MACE-MPA-0 (machine-learned potential) gives zirconium hafnium gallium carbide (ZrHfGaC) (P3m1) a G_VRH of 75.26 GPa, a modulus of elasticity (Hill average) of 187.0 GPa, a c11 of 245.3 GPa, a c12 of 90.46 GPa, a c13 of 67.50 GPa and a c33 of 170.9 GPa. SevenNet-l3i5+D3(BJ) (machine-learned potential) predicts that CdGaSbS (R3m) has a G_VRH of 15.94 GPa, a modulus of elasticity (Hill average) of 42.85 GPa, a c11 of 71.46 GPa, a c12 of 36.32 GPa, a c13 of 31.96 GPa and a c33 of 69.08 GPa. GGA-PBEsol predicts that Ga4SnSb2Se (I-42m) has a G_VRH of 27.88 GPa, a modulus of elasticity (Hill average) of 70.40 GPa, a c11 of 75.08 GPa, a c12 of 37.92 GPa, a c13 of 36.11 GPa and a c33 of 74.57 GPa. SevenNet-0 (machine-learned potential) gives the Ir-Cu compound IrCu (I41/amd) a G_VRH of 52.54 GPa, a modulus of elasticity (Hill average) of 147.2 GPa, a c11 of 276.1 GPa, a c12 of 220.1 GPa, a c13 of 237.0 GPa and a c33 of 303.0 GPa. SevenNet-0 (machine-learned potential) predicts that the V-Mn-Co-Ni compound VMnCoNi (Pmmm) (remark: doubtful: it relaxed to a cell whose proportions differ from the given one's by over 8%) has a G_VRH of 40.37 GPa, a modulus of elasticity (Hill average) of 109.6 GPa, a Poisson's ratio νH in the Hill approximation of 0.358, a longitudinal wave velocity of the polycrystalline aggregate of 4.758 km s⁻¹, a vt (polycrystal) of 2.239 km s⁻¹ and a θD from the mean sound velocity of 332.2 K. PET-OMat-S (machine-learned potential) predicts that W2MoCo3 (Pmm2) has a G_VRH of 76.03 GPa, a modulus of elasticity (Hill average) of 207.1 GPa, a Poisson's ratio νH in the Hill approximation of 0.362, a longitudinal wave velocity of the polycrystalline aggregate of 5.124 km s⁻¹, a vt (polycrystal) of 2.384 km s⁻¹ and a θD from the mean sound velocity of 337.8 K. r²SCAN+rVV10 gives SiSb4Se7 (P-3m1) a G_VRH of 24.54 GPa, a modulus of elasticity (Hill average) of 60.51 GPa, a c11 of 96.35 GPa, a c12 of 25.23 GPa and a c13 of 20.52 GPa. MACE-MPA-0 (machine-learned potential) gives lithium magnesium cadmium oxide (Li9Mg2CdO3) (P-3m1) a G_VRH of 25.06 GPa, a modulus of elasticity (Hill average) of 62.59 GPa, a c11 of 81.46 GPa, a c12 of 24.84 GPa, a c13 of 18.41 GPa and a c33 of 87.65 GPa. PET-OMat-S (machine-learned potential) gives Sr2Rh2GeSi (P4mm) a G_VRH of 37.12 GPa, a modulus of elasticity (Hill average) of 90.64 GPa, a c11 of 120.2 GPa, a c12 of 37.20 GPa, a c13 of 31.97 GPa and a c33 of 66.11 GPa. PET-OMat-S (machine-learned potential) gives LaZnNb2O7Cl (P4/mmm) a G_VRH of 47.94 GPa, a modulus of elasticity (Hill average) of 128.7 GPa, a c11 of 237.4 GPa, a c12 of 38.30 GPa, a c13 of 108.5 GPa and a c33 of 264.8 GPa. SevenNet-0 (machine-learned potential) predicts that the Cr-Rh compound Cr5Rh (P4/mmm) has a G_VRH of 53.17 GPa, a modulus of elasticity (Hill average) of 147.7 GPa, a c11 of 291.5 GPa, a c12 of 172.1 GPa, a c13 of 185.7 GPa and a c33 of 340.7 GPa. MACE-MPA-0 (machine-learned potential) predicts that nickel palladium selenide (NiPdSe2) (Pnnm) has a G_VRH of 9.59 GPa, a modulus of elasticity (Hill average) of 27.82 GPa, a Poisson's ratio νH in the Hill approximation of 0.450, a longitudinal wave velocity of the polycrystalline aggregate of 3.710 km s⁻¹, a vt (polycrystal) of 1.119 km s⁻¹ and a θD from the mean sound velocity of 146.2 K. PET-MAD-S 1.6 (machine-learned potential) predicts that Al3B2P3As2 (R3m) has a G_VRH of 63.50 GPa, a modulus of elasticity (Hill average) of 155.7 GPa, a c11 of 176.4 GPa, a c12 of 47.36 GPa, a c13 of 43.25 GPa and a c33 of 237.9 GPa. MACE-MPA-0 (machine-learned potential) predicts that the Al-Fe-Cu compound Al2FeCu2 (I4/mmm) has a G_VRH of 76.49 GPa, a modulus of elasticity (Hill average) of 196.7 GPa, a c11 of 206.7 GPa, a c12 of 132.4 GPa, a c13 of 122.3 GPa and a c33 of 208.6 GPa. MACE-MPA-0 (machine-learned potential) predicts that TiGa3 (Pm-3m) (on the lattice of TiAl3) has a G_VRH of 50.79 GPa, a modulus of elasticity (Hill average) of 132.7 GPa, a c11 of 180.8 GPa, a c12 of 80.58 GPa, a c44 of 51.25 GPa and a Poisson's ratio νH in the Hill approximation of 0.306. Stillinger-Weber (force field) predicts that Cd3ZnSe3Te (Pm) has a G_VRH of 29.12 GPa, a modulus of elasticity (Hill average) of 74.19 GPa, a Poisson's ratio νH in the Hill approximation of 0.274, a longitudinal wave velocity of the polycrystalline aggregate of 4.048 km s⁻¹, a vt (polycrystal) of 2.258 km s⁻¹ and a θD from the mean sound velocity of 246.8 K. MACE-MPA-0 (machine-learned potential) predicts that zirconium tantalum oxide (ZrTa3O6) (R-3) has a G_VRH of 45.43 GPa, a modulus of elasticity (Hill average) of 121.7 GPa, a c11 of 174.1 GPa, a c12 of 92.59 GPa, a c13 of 102.4 GPa and a c33 of 198.2 GPa. PET-MAD-S 1.6 (machine-learned potential) gives Ti3VSiC2 (Cmcm) a G_VRH of 125.2 GPa, a modulus of elasticity (Hill average) of 305.4 GPa, a Poisson's ratio νH in the Hill approximation of 0.220, a longitudinal wave velocity of the polycrystalline aggregate of 8.518 km s⁻¹, a vt (polycrystal) of 5.104 km s⁻¹ and a θD from the mean sound velocity of 730.7 K. PET-OMat-S (machine-learned potential) predicts that the Zr-Ni-Cu compound ZrNi2Cu3 (P6/mmm) has a G_VRH of 62.31 GPa, a modulus of elasticity (Hill average) of 164.0 GPa, a c11 of 239.5 GPa, a c12 of 114.1 GPa, a c13 of 97.11 GPa and a c33 of 243.1 GPa. PET-OMat-S (machine-learned potential) gives VRuCoPd (Pmmm) a G_VRH of 128.3 GPa, a modulus of elasticity (Hill average) of 320.0 GPa, a Poisson's ratio νH in the Hill approximation of 0.247, a longitudinal wave velocity of the polycrystalline aggregate of 6.162 km s⁻¹, a vt (polycrystal) of 3.569 km s⁻¹ and a θD from the mean sound velocity of 500.5 K. GGA-PBEsol predicts that HfTiO4 (Cmmm) has a G_VRH of 109.4 GPa, a modulus of elasticity (Hill average) of 283.2 GPa, a Poisson's ratio νH in the Hill approximation of 0.294, a longitudinal wave velocity of the polycrystalline aggregate of 7.279 km s⁻¹ and a vt (polycrystal) of 3.929 km s⁻¹. SevenNet-0 (machine-learned potential) gives the Nb-Ni-Mo compound NbNiMo4 (Cmmm) (on the lattice of NbWMo4) a G_VRH of 42.97 GPa, a modulus of elasticity (Hill average) of 117.6 GPa, a Poisson's ratio νH in the Hill approximation of 0.368, a longitudinal wave velocity of the polycrystalline aggregate of 4.768 km s⁻¹, a vt (polycrystal) of 2.179 km s⁻¹ and a θD from the mean sound velocity of 288.0 K. MACE-MPA-0 (machine-learned potential) gives barium yttrium iron oxide (BaY2FeO6) (R-3) a G_VRH of 24.59 GPa, a modulus of elasticity (Hill average) of 66.35 GPa, a c11 of 178.9 GPa, a c12 of 82.27 GPa, a c13 of 21.63 GPa and a c33 of 101.1 GPa. PET-OMat-S (machine-learned potential) gives plutonium cobalt carbide (PuCo3C) (Pm-3m) a G_VRH of 39.44 GPa, a modulus of elasticity (Hill average) of 110.9 GPa, a c11 of 281.4 GPa, a c12 of 152.3 GPa, a c44 of 28.04 GPa and a Poisson's ratio νH in the Hill approximation of 0.405.